Calculations on a bilayer of boron phosphide on MoSSe (S-Mo-Se from the bottom) in AbA Ab stacking (sites lettered from the bottom, anions in capitals, strained to a common lattice) with rev-vdW-DF2 (remark: not checked against measurements; sensitive to the choice of valence shells) yield an energy relative to AbA Bc stacking of 46.64 meV per unit cell and an interlayer spacing between the facing atomic planes of 3.681 Å.